DFT results

Task: estimate the DFT-r2SCAN result for BeZnSe₂ in I-42d.
Answer: volume 19.8 Å³/atom